indium gallium arsenide (InGa4As5) in Cm, substitutional Be on the Ga site (site 3 of 4), substituted fraction x = 1/12 by PBE => cell parameter a 7.088 Å, b-axis length 4.093 Å, c 16.92 Å, average of the 4 shortest interatomic distances from the doping site 2.316 Å, lattice volume change on a per-atom basis -2.781 %
Sc2GaBAl4N8 in I-4m2 by revPBE => electron band mass 0.55 m0
PbSi2C3 in P63mc, neutral C vacancy (next to 4 Si), 36-atom cell by PBEsol => mean outward displacement of first-shell atoms from the defect site 0.014 Å, maximum host-atom displacement 0.243 Å
stannic selenide(001) slab in Fd-3m, 11.1 Å thick by revPBE => valence band maximum below the vacuum level 5.58 eV
Al4P3As(11-20) slab in R3m, 5.9 Å thick by PBE+D3(BJ) => conduction band minimum below the vacuum level 5.11 eV
potassium yttrium silver oxide (KY2AgO4) in C2/m, (010) surface, 6.8 Å thick by PBEsol => γ_surf 0.92 J/m2
B2 IrAl in Pm-3m, (110) surface, 12.7 Å film by PBEsol => DOS within ~0.2 eV of EF 0.280 states/eV per atom
chromium iron cobalt boride (Cr4FeCoB4) in P4/m by PBEsol (remark: doubtful: it includes the strain energy of another functional's geometry) => formation energy from the elements -0.46 eV atom⁻¹
scandium dodecaboride(001) slab in Fm-3m, 11.1 Å thick by PBEsol => DOS within ~0.2 eV of EF 0.157 states/eV per atom
MnCoPtNi in Pmm2, (110) surface, 4.3 Å film by PBE (remark: doubtful: it includes the strain energy of another functional's geometry) => γ_surf 1.93 J/m2
vanadium molybdenum tungsten oxide (V4MoWO16) in C2 by LDA => electron band mass 0.68 m0
magnesium zinc selenide (MgZn3Se4) in Pm-3m by optB88-vdW => formation energy from the elements -0.66 eV atom⁻¹
wurtzite cadmium(II) telluride(11-20) slab in P6_3mc, 11.7 Å thick by r²SCAN => γ_surf 0.24 J/m2
Mg4SeSTe2 in Pm by rSCAN => electron band mass 0.23 m0
Cu3AgBr4 in P-42m, neutral Cu-on-Ag antisite, under -2% of biaxial strain in the (001) plane (on the ordered crystal's own axes), 32-atom cell by PBE => calculated width of the largest electronic gap close to EF 0.374 eV, calculated energy gap between occupied and unoccupied states 0.374 eV
indium gallium antimonide (In3GaSb4) in Cm, (010) surface, 11.6 Å thick by PBE => conduction band minimum below the vacuum level 4.04 eV
CuAl2-type Zr2Fe by PBEsol => DOS within ~0.4 eV of EF 1.092 states/eV per atom
Al5P3As2 in R3m by PBE => atomic volume 21.9 Å³ per atom
metallic silver in Fm-3m by PW91 (remark: doubtful) => DOS within ~0.4 eV of EF 0.273 states/eV per atom
Ir-Pd compound Ir4Pd in C2/m, (100) surface, 7.9 Å thick by LDA => DOS within ~0.2 eV of EF 1.320 states/eV per atom
Al4Sb3Bi in Pmm2 by PBEsol => isotropic aggregate VS 2.407 km/s, θD^el 256.9 K
Cr2I5Cl, sheet by revPBE (remark: doubtful) => valence band maximum below the vacuum level 5.92 eV
zinc-blende cadmium(II) selenide(110) slab in F-43m, 8.6 Å thick by PBE => valence band maximum below the vacuum level 5.76 eV [measured: CdSe (phase not stated): ionisation energy 6.62 eV (single crystal, (110) face, 1x1 surface)]
titanium chromium nitride (TiCrN2) in P-6 by AM05 => DOS within ~0.4 eV of EF 0.417 states/eV per atom, largest single-site spin moment (m_max) 0.020 μ_B
AlBNAs in P1 by PBEsol => DOS within ~0.4 eV of EF 0.183 states/eV per atom
beta-Ga2O3 in C2/m, (100) surface, 5.9 Å film by LDA => mean nearest-neighbour distance 1.850 Å, z_max − z_min of the slab's atomic positions 4.062 Å, closest atom–atom distance 1.836 Å
tetragonal zircon bismuth orthovanadate in I4_1/amd, neutral missing Bi atom, 36-atom host supercell by PBE => mean outward displacement of first-shell atoms from the defect site 0.086 Å, maximum host-atom displacement 0.220 Å
AgCd in Pm-3m, neutral Cd vacancy, 32-atom cell by WC => DOS within ~0.4 eV of EF 0.289 states/eV per atom
platinum tin sulfide (PtSnS) in P2_13 by PBEsol => cell parameter a 6.111 Å, mass density 10.07 g/cc, mean nearest-neighbour distance 2.494 Å, closest atom–atom distance 2.469 Å [measured: PtSnS (orthorhombic): density 10.06 g/cm³ (X-ray density)]
TiP-type zirconium monoarsenide by PBEsol => DOS within ~0.2 eV of EF 0.302 states/eV per atom
AuCu3Sn4 in P-3m1 by PBE => DOS within ~0.2 eV of EF 0.320 states/eV per atom
PtAu in R-3m, (11-20) surface, 4.2 Å film by PBEsol => vacuum work function 5.24 eV